Crystal & Symmetry & Functional & Atomic volume [A^3/atom] \\
\hline
Mn$_{3}$As & I4mm & DFT (r2SCAN) & 14.2 \\